Calculated properties

HfTiZr4Ga4 [#83] was studied in HISS, where its calculated band gap equals 0.00 eV.